Computed values

With r2SCAN+rVV10, we obtain for rhombohedral SnZn3Sb3 [R-3, rhombohedral] an Im ε_inter at ħω = 0.5 eV of 65, an Im ε_inter at ħω = 0.75 eV of 35, an Im ε_inter at ħω = 1 eV of 23, an Im ε_inter at ħω = 1.25 eV of 18, an Im ε_inter at ħω = 1.5 eV of 23 and an Im ε_inter at ħω = 2 eV of 32.

Calculations on orthorhombic PbN3Br [Pnma, orthorhombic] with r2SCAN shifted to the HSE06 gap with spin–orbit coupling yield a long-wavelength limit of the optical refractive index n∞ of 2.35, an electronic dielectric constant of 5.52, a RI at 589 nm of 2.52, a birefringence Δn at long wavelengths of 0.483, a birefringence at a wavelength of 589 nm of 0.588 and an Abbe value of 10.

Calculations on orthorhombic GaCsO2 [Pbca, orthorhombic] with DFT (r2SCAN) yield an average Bader volume of Cs of 30.2 Å3, an average Bader volume of Ga of 8.6 Å3 and an average Bader volume of O of 16.1 Å3.

With DFT (r2SCAN), we obtain for tetragonal Ga3MgSr [I-4m2, tetragonal] an unscreened Drude plasma frequency ħω_p of 4.50 eV, a minimum principal-axis bare plasma energy ħω_p,min of 3.49 eV, a lowest plasmon energy ħω_pl of 12.53 eV, a solar absorptance at zero transmittance of 42 %, a T_lum (film thickness 10 nm) of 17 % and a bandwidth of hyperbolic dispersion of 0.00 eV.

Calculations on monoclinic URb2O2S2 [C2/m, monoclinic] with r2SCAN+rVV10 yield a volume per atom of 24.5 Å^3/atom.

With DFT (r2SCAN), we obtain for tetragonal Mn2CrV3 [P4/mmm, tetragonal] a volume per atom of 12.8 Å^3/atom.

With r2SCAN+rVV10, we obtain for C10H6BrN3S [P-1] a single-crystal elastic constant C45 of -0.8 GPa, a single-crystal elastic constant C46 of 1.3 GPa and a single-crystal elastic constant C56 of -2.6 GPa.

Calculations on BaSr7Mo8O24 [P2] with r2SCAN+U shifted to the HSE06 gap yield a refractive index at 589 nm for light polarized along a of 1.44, a RI at 589 nm (along c) of 2.66 and a refractive index nb at 589 nm of 2.68.